DFT results

PET-MAD-S 1.6 (machine-learned potential) run on MgCd3S4 [Amm2] finished: volume per atom = 24.7 Å³ per atom
SevenNet-0 (machine-learned potential) run on Pb₇S₄Se₃ [R-3m], -3% [11-20] uniaxial strain finished: volume per atom = 28.1 Å³ per atom
PBEsol+D3 run on Zn₄TeSe₃ [P-43m] finished: directionally averaged hole effective mass (harmonic mean) = 0.184 m_0
PBEsol run on Li₂CdSiO₄ [C2/m], (001) biaxial strain, ε = +1.2% finished: cell parameter a = 9.789 Å, unit-cell parameter b = 2.861 Å, c lattice constant = 5.646 Å, mass per unit volume = 4.610 g/cm3, average nearest-neighbor distance = 1.908 Å, minimum first-shell coordination distance d_min of Si = 1.760 Å
r2SCAN run on InSn₃ [Fm-3m] finished: cell parameter a = 7.583 Å, mass per unit volume = 7.173 g/cm3, average nearest-neighbor distance = 3.284 Å, minimum first-shell coordination distance d_min of Sn = 3.284 Å, maximum first-shell bond length around tin = 3.284 Å
HSE06@PBE run on Hf₂Sn₂SeS₇ [P1], (001) in-plane biaxial strain of +1.5%, no out-of-plane cell relaxation (remark: doubtful: the step to a band edge, which was taken from another method's bands, may not hold here) finished: computed lowest direct bandgap = 0.549 eV
r²SCAN+rVV10 run on TaReS₂Se₂ [P-6m2] finished: electronic DOS in a window of about ±0.2 eV centered on the Fermi energy = 0.680 states/eV per atom
SevenNet-l3i5 (machine-learned potential) run on Hf2CoNi3Si4 [C222] finished: Voigt–Reuss–Hill shear modulus = 53.96 GPa, VRH Young's modulus = 148.5 GPa, Hill-averaged Poisson ratio = 0.376, longitudinal wave speed cL in a polycrystal = 5.615 km/s, polycrystalline transverse sound velocity = 2.504 km/s, Debye temperature (elastic) = 352.4 K
SevenNet-0 (machine-learned potential) run on SiSn [Cm] finished: volume per atom = 27.3 Å³ per atom
PBE run on AuScSTe [R3m] (remark: doubtful) finished: electronic DOS in a window of about ±0.2 eV centered on the Fermi energy = 0.042 states/eV per atom
MACE-MPA-0 (machine-learned potential) run on Cs2ZnSeSO6 [R-3m], -0.5% biaxial strain in the (0001) plane finished: energy relative to the unstrained structure = 0.337 meV atom⁻¹, half-trace of the in-plane stress tensor (compression negative) = -0.594 GPa
SCAN run on BaPt₅ [P6/mmm], (0001) biaxial strain, ε = -0.75% finished: electronic DOS in a window of about ±0.2 eV centered on the Fermi energy = 0.512 states/eV per atom
PBE run on HfMoO₄ [Pc] finished: volume per atom = 11.2 Å³ per atom
PBEsol run on WNbAlC [P-3m1] finished: volume per atom = 13.7 Å³ per atom
rev-vdW-DF2 run on Hf₂ZrTiO₈ [C222], (001) in-plane biaxial strain of +4.5%, no out-of-plane cell relaxation (remark: doubtful) finished: me* = 1.06 m_0
WC run on Hf₃ZrO₈ [Pmm2] finished: computed lowest direct bandgap = 4.463 eV
PBEsol run on WRuIrCo [Pmmm], +1.5% uniaxial strain along [100] finished: computed Eg = 0.00 eV
r2SCAN run on BaCaHf₂O₆ [P4/mmm] (remark: doubtful) finished: directionally averaged hole effective mass (harmonic mean) = 1.239 m_0
TPSS run on TiReS₂Se₂ [Pm] finished: electronic DOS in a window of about ±0.4 eV centered on the Fermi energy = 0.468 states/eV per atom
PBE run on Ti2NBr [Pmm2], -0.75% biaxial strain in the (001) plane finished: electronic DOS in a window of about ±0.2 eV centered on the Fermi energy = 0.605 states/eV per atom, average electron speed at the Fermi level = 2.241 10⁵ m/s, energy relative to the unstrained structure = 1.571 meV atom⁻¹, half-trace of the in-plane stress tensor (compression negative) = -2.255 GPa
PBE run on Ge₂Bi₂Te₅ [R3m] finished: computed lowest direct bandgap = 0.347 eV
r2SCAN run on CaCu5-type LaNi5 [P6/mmm], +1.6% biaxial strain in the (0001) plane finished: magnetization M = 0.29 μB per atom
rSCAN run on WNi [P4/mmm] finished: electronic DOS in a window of about ±0.2 eV centered on the Fermi energy = 0.850 states/eV per atom, average electron speed at the Fermi level = 4.417 10⁵ m/s
MACE-MPA-0 (machine-learned potential) run on SnSi₃S₈ [Pmmm] (remark: without LO-TO splitting) finished: highest Γ-point phonon frequency = 394 cm⁻¹
PBEsol run on Pb₆SSe₃Te₂ [Pm] finished: volume per atom = 29.5 Å³ per atom
SevenNet-0 (machine-learned potential) run on Ce₂AsO₂ [I4/mmm] finished: lowest optical phonon frequency at Γ (imaginary shown as negative) = 57.11 cm⁻¹
PBE run on Hg₄SSe₂Te [P3m1] finished: volume per atom = 31.3 Å³ per atom
LDA run on MoSSe [P-6m2], -2.4% uniaxial strain along [1-100] finished: lowest optical phonon frequency at Γ (imaginary shown as negative) = 32.14 cm⁻¹
MACE-MPA-0 (machine-learned potential) run on Cu₂NiO₄ [Imma], (001) biaxial strain, ε = -1.5% (remark: doubtful: it relaxed to a cell whose proportions differ from the given one's by over 8%) finished: volume per atom = 10.1 Å³ per atom
MS2 run on WMo3S4Te4 [Pm] (remark: doubtful) finished: me* = 0.62 m_0
MACE-MPA-0 (machine-learned potential) run on Fe₃Co₂Ni [P4/mmm], (100) biaxial strain, ε = -1% finished: volume per atom = 11.6 Å³ per atom
rev-vdW-DF2 run on AlBAs₂ [P3m1] finished: mass per unit volume = 4.448 g/cm3, average nearest-neighbor distance = 2.274 Å, cell parameter a = 3.540 Å, c lattice constant = 12.91 Å, mean radius of the first coordination shell around the arsenic site = 2.283 Å